- PtSe2 (platinum diselenide), two-dimensional crystal, +1% uniaxial strain in its plane, at right angles to a shortest lattice vector, other dimensions held: LAK ionization potential (IP) 6.0 eV
- Sr2HfNbO6 in P4/mmm: r2SCAN+D3(BJ)-ATM V/N 13 Å³ per atom